Calculations on indium-doped wurtzite GaN (41.7% of cation sites) (unstressed, disorder represented by a single Ga₂₈In₂₀N₄₈ quasirandom cell) with r2SCAN+rVV10 yield a mean Bader charge of Ga of 1.65 e, a mean Bader charge of In of 1.56 e and a mean Bader charge of N of -1.61 e.